crystal, space group, system, measured, theory, remark, result
monoclinic SnZrSr2O6, C2/m, same cell size and shape as Sr2ZrTiO6, -, SOGGA11, -, calculated min. direct gap 4.668 eV
monoclinic HfGe3O8, Cc, -, -, PET-MAD-S 1.6+D3(BJ) (machine-learned potential), -, average volume per atom 9.8 Å³ per atom
orthorhombic ordered RbCuS0.5Te0.5, Amm2, -, -, PBEsol, -, CBM effective mass 0.33 mₑ
stibnite Sb2S3, -, +2.25% [001]/[010] shear strain, unstrained Sb2S3 (Pnma): band gap = 1.7 eV (0 K), CAM-B3LYP, -, calculated energy band gap 4.40 eV
trigonal BaTeWO6, P3, -, -, r²SCAN, -, formation enthalpy -2.24 eV/atom
MoSSe, Cm, -, -, GFN1-xTB (tight binding), doubtful: it relaxed to a cell whose proportions differ from the given one's by over 8%, average volume per atom 18.8 Å³ per atom
triclinic C4H12P10S8, P-1, 2 GPa, -, LDA, -, CBM effective mass 1.31 mₑ
orthorhombic SnHgNa2S2Te2, Fmm2, -, -, HSE06, -, a-axis length 8.366 Å; lattice parameter b 8.980 Å; cell length c 13.84 Å; mass density 4.375 g cm⁻³; avg. NN distance rNN 2.611 Å; d_min(Na–first shell) 2.733 Å
rhombohedral ordered Ge0.8Si0.2C, R3m, -, -, r²SCAN+rVV10, -, a-axis length 3.023 Å; cell length c 47.55 Å; mass density 5.012 g cm⁻³; avg. NN distance rNN 1.883 Å
orthorhombic Ru3WZr2Si3, Amm2, +1.5% equibiaxial strain in (001), -, MACE-MPA-0 (machine-learned potential), -, strain-induced change in total energy 5.847 meV/atom; mean in-plane stress (negative in compression) 3.896 GPa
cubic Cu4TaMg, F-43m, -, -, LDA (VWN), -, DOS near EF (about ±0.2 eV) 0.712 states/eV per atom
SrVNiAs2, I-4m2, -, -, r²SCAN, -, "elastic constant C13 50.36 GPa; elastic constant C33 84.67 GPa; elastic constant C44 24.50 GPa; highest spin moment of any atom 1.547 μB; Voigt-Reuss-Hill Poisson ratio ν_VRH 0.301; speed of sound (longitudinal, polycrystalline) 4.396 km s⁻¹"